{"formula": "CoPTe (100)", "sg": "P2_1/c", "case": "11.5 Å thick", "xc": "r2SCAN", "remark": "doubtful: so small a gap may close between the k-points", "computed bandgap energy [eV]": 0.05}